DFT results

Compound	Space group	Functional	Total magnetic moment per atom [μB per atom]
ReCoIn	I4mm, tetragonal	r2SCAN meta-GGA	0.3